First-principles data

reaction Mo((CH3)3CN)2(N(CH3)2)2* → Mo((CH3)3CN)2(CH3NCH2)(N(CH3)2)* + H* on Mo(110) precovered with 9.1 NH per nm², cell cross-section 1.75 nm^2
functional: optB88-vdW//rev-vdW-DF2
remark: the same calculation in rev-vdW-DF2 missed its lab check on clean surfaces' barriers; it may split as it lands; the layer rearranges into a higher form than its reference, and a lower one may exist
forward activation barrier from the adsorbed reactant: 1.13 eV

unsupported 12-cation-layer (001) slab cleaved from ferroelectric o-Hf0.5Zr0.5O2 (Pca21), P along c, Hf and Zr ordered on alternate planes, 1×2 in-plane supercell, transfer of 1 O²⁻ per 53 Å² from the negative side to the positive side
functional: one-shot HSE06 on r2SCAN+rVV10 orbitals and geometries
remark: not checked against measurements; the k-mesh can miss a band edge
IP of the P+ surface: 8.19 eV
ionisation energy at the polarisation's negative face: 8.36 eV
Eea (positively polarised face): 3.16 eV
electron affinity of the negative polar surface: 3.34 eV
calculated energy band gap (counting any surface states): 5.03 eV

hydroxylated monoclinic ZrO2(-111) with 4.5 bridging OH nm⁻², reaction C4H9S* + H2O → BuSH + OH* at a full inhibitor layer of butanethiol (bound by BuSH + OH* → C4H9S* + H2O; 3.0 per nm²), at a gas pressure of 10 Pa, in a 1.33 nm² simulation cell
functional: transition-state theory on rev-vdW-DF2//r2SCAN+rVV10
remark: r2SCAN+rVV10 missed its lab check on layers' densities and losses; the loss may only thin the layer
log10 of the site-normalised net rate (s⁻¹) at 150 °C, parallel reactions not considered: 1.0
log10 of the site-normalised net rate (s⁻¹) at 250 °C, parallel reactions not considered: 2.0
log10 of the site-normalised net rate (s⁻¹) at 350 °C, parallel reactions not considered: 2.4
log10 of the site-normalised net rate (s⁻¹) at 450 °C, parallel reactions not considered: 2.4

amorphous InGaZnO_x (In/Ga/Zn molar ratio 2/1/1), In atom (neighbours O at 2.12, 2.18, 2.21 and 2.31 Å; H at 1.74 Å; nearest metal Ga at 3.02 Å; 1.74 Å from the defect) at an O vacancy holding one H (charge -1; as H on metal; the missing O was bonded to 2 In and 1 Ga; nearest metals Ga at 1.5 Å, In at 1.7 Å, In at 2.3 Å, Ga at 3.8 Å and In at 3.9 Å)
functional: r2SCAN ΔSCF
remark: not checked against measurements; a learned potential made the glass; metals trap two of the electrons, and in HSE06 such forms are almost never as stable as charge +1; without the cell's charged background, about 0.2 eV higher per unit of positive charge
XPS chemical shift ΔEb of the In 3d level relative to its mean in the defect-free film: 0.06 eV

elementary step SiCl2F* → SiCl2* + F* on Si-terminated MoSi2(10-11) (hexagonal phase)
functional: r2SCAN+rVV10//rev-vdW-DF2
remark: not checked against measurements
ΔEr (each adsorbed species calculated separately): -0.27 eV

fluorinated β-Ga2O3(010), with 11.6 F per nm², reaction Ga(acnac)2* + F* → Ga vacancy + GaF(acnac)2(g) (acnac = 4-iminopent-2-en-2-olate) at a top Ga atom (originally bonded to 3 F and 2 O), 1.37 nm² cell
functional: ωB97M-V//r2SCAN+rVV10
remark: not checked against measurements; a state may be metastable; the surface is metastable, as it has a lower form
E_des of the etch product: 5.56 eV

diamond cubic Si [Fd-3m], Pd on Si's site, net spin 0 μB at charge 0 and 1 μB at charge -1
functional: DD-r2SCAN
remark: the spin is unsure; such values missed their lab check
classical (Franck-Condon) emission energy for radiative electron capture at charge 0: 0.15 eV
vertical photoionisation energy for electron release from charge state -1: 0.44 eV
vertical PL energy, valence band hole captured by the defect at q = -1: 0.71 eV
vertical optical ionization energy, hole to the valence band, initial charge state 0: 1.00 eV

gaseous IrHF⁻, triplet, anion of: fluorohydridoiridium
functional: ωB97M-V//ωB97X-D3(BJ)
remark: the singlet is spin-contaminated, so the true gap is probably about twice this
electronic energy of the singlet state with respect to the triplet state: 0.43 eV

GaN [P63mc], WZ, [0001] compression, other σij = 0
functional: r2SCAN meta-GGA
strain energy at 0.8% compressive strain: 0.9 meV atom⁻¹
strain energy at 2% compressive strain: 5.2 meV atom⁻¹
strain energy at 4% compressive strain: 20.7 meV atom⁻¹
strain energy at 6% compressive strain: 46.2 meV atom⁻¹
strain energy at 8% compressive strain: 81.0 meV atom⁻¹
strain energy at 10% compressive strain: 123.7 meV atom⁻¹

amorphous InGaZnO_x (In/Ga/Zn molar ratio 2/3/1), O atom (bonded to 2 Ga and 1 Zn at 1.84 to 1.98 Å), defect-free, melt-quenched sample 2
functional: HSE06 on r2SCAN geometries
remark: such values missed their lab check; a learned potential made the glass
NQCC C_Q for ¹⁷O: 6.17 MHz

gas-phase reaction GeCl2(SMe2) → GeCl2 + Me2S
functional: ωB97M-V//PBE0-D3(BJ)
remark: not checked against measurements
ΔH_diss(298 K) of the bond: 75.3 kJ/mol
Gibbs free energy change of the reaction at 298 K and 1 bar: 30 kJ/mol
Gibbs free energy change of the reaction at 500 K and 1 bar: -2 kJ/mol
Gibbs free energy change of the reaction at 700 K and 1 bar: -33 kJ/mol

electron-impact fragmentation of Ni(PF3)3 gas into the positive ion Ni(PF3)2⁺ and the negative ion PF3⁻
functional: ωB97M-V//ωB97X-D3(BJ)
remark: not checked against measurements; the double hybrid and the other functionals disagree
0 K thermochemical threshold energy: 9.00 eV

gas-phase DEA reaction OsOF4 + e⁻ → OsOF3 + F⁻
functional: PBE0-D3(BJ)//ωB97X-D3(BJ)
remark: not checked against measurements
0 K thermochemical threshold energy: 0.43 eV

alpha-quartz SiO2 [P3221], As on Si's site next to interstitial O, charge 0, spin 1/2, about C1 symmetry, nucleus: Si with 4 O at 1.61 Å, 3.25 Å from the atom with the most spin
functional: PBEsol on HSE06 geometries
net spin within the atom's Voronoi cell: 0.000 electrons

[GeF4(H2O)2] dissolved in water, octahedrally coordinated, singlet spin state
functional: ωB97M-V/SMD//B3LYP-D4 with no outer waters
intrinsic atomic orbital (IAO) charge of the Ge atom: 1.90 e
mean partial charge per fluorine ligand in the intrinsic atomic orbital basis: -0.60 e
mean IAO charge of the aqua ligands: 0.26 e
intrinsic atomic orbital (IAO) charge of the most positive hydrogen: 0.457 e

conversion of H2O2 and GaCl2(AsH2)(H2O) to H2O and GaCl2(OAsH2)(H2O) in an aqueous medium, undissociated species, c = 1 mol/L, pure H2O as implicit solvent only
functional: DLPNO-CCSD(T)/CBS//B3LYP-D4 plus ωB97M-V/SMD solvation
remark: checked against only a few measurements
G(products) − G(reactants) at 25 °C: -319.6 kJ/mol

amorphous InGaZnO_x (In/Ga/Zn molar ratio 3/1/2), O atom (bonded to 2 In and 1 Ga at 1.84 to 2.21 Å), defect-free, melt-quenched sample 2
functional: r2SCAN meta-GGA
remark: such values missed their lab check; a learned potential made the glass; the sign means little, as η is near 1
NQCC C_Q for ¹⁷O: -3.60 MHz
η (EFG): 0.91

molybdenite (MoS2) [P63/mmc], Fe on the Mo site
functional: r2SCAN+rVV10
number of unpaired spins in charge state +1: 1
number of unpaired spins in charge state -1: 3
number of unpaired spins in charge state -2: 4
Fe site-projected magnetic moment inside the PAW augmentation sphere, defect charge +1: 0.95 μ_B
Fe site-projected magnetic moment inside the PAW augmentation sphere, defect charge -1: 2.38 μ_B
Fe site-projected magnetic moment inside the PAW augmentation sphere, defect charge -2: 2.76 μ_B

the reaction Ti(NH)Br4* → Ti(NH)Br3* + Br* on N/Ti-terminated TiN(100)
functional: rev-vdW-DF2
stretched Ti-Br bond length in the TS geometry (bond breaking): 3.97 Å
transition-state imaginary-mode wavenumber with immobile slab atoms, sign dropped: 10 cm-1
net Bader charge of the adsorbate at the transition state: -1.36 e
ΔE_ZPE‡ for the forward reaction: 0.00 eV

clean monoclinic HfO2(-111) surface, one impact of a neutral 25 eV Ne atom, incident along the normal, aimed at a point 0.1 Å from the highest Hf atom, on a line that passes 1.69 Å from O at the top and 0.10 Å from Hf 0.9 Å below the top, slab at 0 K, depths below the host's highest atom, negative above it
functional: r2SCAN molecular dynamics
remark: one trajectory, not a mean
projectile–nearest-atom separation at 27.3 fs: 2.15 Å
projectile–nearest-atom separation at 32.5 fs: 2.82 Å
projectile–nearest-atom separation at 37.7 fs: 3.27 Å

a-SiO2 with OH:Si = 1:6 (Si36O75H6 cell), reaction Si-OH + H2 → Si-H + H2O of one molecule with one Si-OH bond, attack at Si in 4-fold O coordination, leaving O attached to 1 H and 1 Si with a bond angle of 118°, at one 1.62 Å bond selected for a low-energy TS
functional: PBE0-D3(BJ) on r2SCAN+rVV10 geometries
remark: the same calculation in r2SCAN+rVV10 missed its lab check on reaction energies; the glass is a bond-switching model
reaction energy (relative to the gas-phase molecule and pristine glass, by-product in the gas phase, negative if exothermic): 1.05 eV

Ge–Si oxidation by H2O2(aq) in SiGe modeled as the Ge(SiH3)(OH)2-SiH3 cluster, no further explicit waters, etchant at 1 mol/L, one-step oxidation
functional: ωB97M-V/C-PCM//B3LYP-D4
remark: this method missed its lab check; B3LYP-D4 and ωB97M-V disagree, so the saddle may be misplaced; a lower path may exist; probably too high, as this functional overestimates saddles with a long O-O bond; ωB97M-V's barriers for Ge and SiGe are far above those from measured etch rates
overall free-energy barrier ΔG‡ (25 °C, largest climb from the reactants or any earlier minimum): 160.4 kJ/mol
log10(k_Eyring/s⁻¹) per bond at 25 °C with 1 mol/L etchant: -15.3

Si(NH2)2F-NHSiH3 + 2 HF reaction in water (Si–N cleavage, silicon nitride cluster model), associative mechanism, 3 additional explicit waters, preformed etchant complex at 1 mol/L
functional: ωB97M-V/SMD//B3LYP-D4
remark: this method missed its lab check
electronic energy change on forming the reactant complex from the isolated reactants: -61.1 kJ/mol
electronic energy of the first transition state (Si–F bond formation with hydrogen transfer) with respect to the isolated reactants: -56.3 kJ/mol
electronic energy change from the separated reactants to the first intermediate (adduct): -120.5 kJ/mol
ΔE_elec of the H-transfer transition state TS2 vs. separated reactants: -116.3 kJ/mol
relative electronic energy of the second intermediate (adduct, separated reactants set to zero): -141.0 kJ/mol
TS3 electronic energy referenced to the free reactants (Si-F bond-forming step): -133.8 kJ/mol

the aqueous cleavage of the Ge-Ge bond of Ge(GeH3)(OH)2-GeH3 (a cluster model of germanium) by HF with HCl, 3 further explicit waters, etchant at 1 mol/L, its parts already together, an alternative to the lowest path found, associative path
functional: ωB97M-V/SMD//B3LYP-D4
remark: this method missed its lab check; ωB97M-V's barriers for Ge and SiGe are far above those from measured etch rates
overall free-energy barrier ΔG‡ (25 °C, largest climb from the reactants or any earlier minimum): 141.6 kJ/mol